DFT results

With PBE+D3(BJ), we obtain for a neutral Li vacancy defect (next to 4 Li and 4 Pb) in Li3Pb (Fm-3m) (32 atoms/cell) an electronic DOS in a window of about ±0.4 eV centered on the Fermi energy of 0.336 states/eV per atom.
Calculations on AgPtGa8 (C222) with PET-OMat-S (machine-learned potential) yield a volume of 19 Å³ per atom.
Calculations on Ga4PAs3 (Cm) with GGA-PBE yield an a of 13.33 angstrom, a unit-cell edge length b of 4.023 angstrom, a lattice constant c of 6.960 angstrom and a lattice angle β of the conventional cell of 100.1 degrees.
With r²SCAN+D3(BJ)-ATM, we obtain for the (110) surface of Sc4InN5 (I4/mmm) (thickness t = 6.8 Å) a conduction band minimum below the vacuum level of 2.6 eV.
Calculations on Zr substituting for Ta in TiTaCo6 (P4/mmm) (1 in 4) with GGA-PBE (remark: doubtful: it includes the strain energy of another functional's geometry) yield a substitution energy E_sub of 0.5 eV.
With GGA-PBE, we obtain for a neutral N vacancy (site 4 of 4) in GeSi2N4 (P21/m) (28-atom cell) (remark: doubtful) a total spin magnetic moment of the cell of 0.083 μB and a largest local magnetic moment (spin contribution) of 0.008 μB.
Calculations on the (11-20) surface of Al2AsSb (P3m1) (thickness t = 6.3 Å) with PBE0@PBE yield a conduction band minimum below the vacuum level of 4.0 eV.
With PBE+D3(BJ), we obtain for TeSe11 (C2) a D_calc of 5.520 g/cm3, a mean nearest-neighbour distance of 2.462 angstrom, an a of 14.18 angstrom, a unit-cell edge length b of 8.129 angstrom, a lattice constant c of 5.200 angstrom and a lattice angle β of the conventional cell of 90.29 degrees.
Calculations on the (100) surface of SiGe (Pmma) (slab thickness 9.9 Å, H-passivated) with GGA-PBE yield a slab thickness between the outermost non-H nuclei of 7.936 angstrom and a minimum pair distance r_min (H atoms omitted) of 2.361 angstrom.
Calculations on In2GaSe3 (P1) with HSE06@PBE yield a computed band gap of 1.2 eV.
With r²SCAN, we obtain for a neutral Si vacancy (site 2 of 4) in GeSi4C (P3m1) (24-atom cell) an electronic DOS in a window of about ±0.4 eV centered on the Fermi energy of 0.159 states/eV per atom.
Calculations on the (11-20) surface of Al2NP (R3m) (thickness t = 5.2 Å) with rSCAN (remark: doubtful: it includes the strain energy of another functional's geometry) yield a specific surface energy of 0.9 J m-2.
Calculations on a neutral B interstitial in RuNi (R-3m) (32-atom cell) with GGA-PBEsol yield a max. displacement of host atoms of 0.278 angstrom.
Calculations on Si2SnGe (P-4m2) with GGA-PBE yield an a of 4.122 angstrom and a lattice constant c of 5.856 angstrom.
With r²SCAN+D3(BJ), we obtain for an atomically thin sheet of Sn2SeS3 (P-3m1) (3-layer) (remark: doubtful) a directional harmonic mean hole mass ⟨1/m_h*⟩⁻¹ of 0.502 m0.
Calculations on Sn substituting for Ga in GaAlO3 (R32) (1 in 8) with GGA-PBEsol yield an a of 4.953 angstrom, a lattice constant c of 13.30 angstrom, a doped-site bond distance d_avg, averaged over the 6 nearest neighbours of 2.160 angstrom and a lattice volume change on a per-atom basis of 2.975 %.
Calculations on the (11-20) surface of PbSnSSe (R3m) (thickness t = 8.4 Å) with GGA-PBEsol yield a conduction band minimum below the vacuum level of 3.6 eV.
With GGA-PBEsol, we obtain for Al3Zn (P63/mmc) a volume of 16 Å³ per atom.
Calculations on Pb3Si2C3 (P3m1) with rev-vdW-DF2 yield an a of 3.263 angstrom, a lattice constant c of 15.48 angstrom, a D_calc of 8.305 g/cm3, a mean nearest-neighbour distance of 2.056 angstrom and a mean spacing of neighbouring layers of 15.48 angstrom.
Calculations on a Pb dopant on a Ga site (site 2 of 2) in In3Ga2AlP6 (Cm) (site fraction 1/6) with r²SCAN yield a computed HOMO-LUMO energy gap ΔE_HL of 0.000 eV.
Calculations on CrMoN2 (P63/mmc) with GGA-PBE (remark: doubtful) yield an a of 2.818 angstrom and a lattice constant c of 10.72 angstrom.
With GGA-PBE, we obtain for HfSnTi2O8 (C2) a D_calc of 6.563 g/cm3, a mean nearest-neighbour distance of 1.903 angstrom and a mean Sn–neighbor distance (8 nearest neighbors) of 2.232 angstrom.
With PET-OMat-S (machine-learned potential), we obtain for Ti2SiGe (P-6m2) a modulus of rigidity (Hill average) of 36.92 GPa, an isotropic Young's modulus in the Voigt–Reuss–Hill (VRH) scheme of 98.52 GPa, a C11 of 107.3 GPa, a C12 of 77.55 GPa, a C13 of 106.2 GPa and a C33 of 182.7 GPa.
Calculations on Cs2Pb2I5Br (I4/mmm) with GGA-PBE yield a ΔH_f of -1.2 eV atom⁻¹.
With GGA-PBE, we obtain for the (110) surface of MnNiAl2 (P4/mmm) (thickness t = 5.9 Å) a work function φ of 4.8 eV.
With r²SCAN, we obtain for the (100) surface of SnSi2Ge3 (I-4m2) (8.1 Å film, hydrogen-capped) a conduction band minimum below the vacuum level of 3.4 eV.
Calculations on Ag3Au2CuSn6 (R-3) with PET-OMAD-S (machine-learned potential) yield a ΔH_f of -0.1 eV atom⁻¹.
With GGA-PBEsol, we obtain for a neutral Ce vacancy defect in CeMn2Ge2 (I4/mmm) (25 atoms/cell) a max. displacement of host atoms of 0.065 angstrom.
With PET-OMat-S (machine-learned potential), we obtain for CuPt-ordered Ga2PAs (R3m) a volume of 22 Å³ per atom.
With r²SCAN, we obtain for VHfZrNbO8 (I-4) a magnetization M of 0.2 μB per atom.
With GGA-PBEsol, we obtain for Lu2ScTaO7 (Ama2) a computed band gap of 3.3 eV.
Calculations on the (010) surface of Ag2CuSb (Pmn21) (thickness t = 10.3 Å) with PBE+D4 (remark: doubtful: it includes the strain energy of another functional's geometry) yield a specific surface energy of 0.8 J m-2.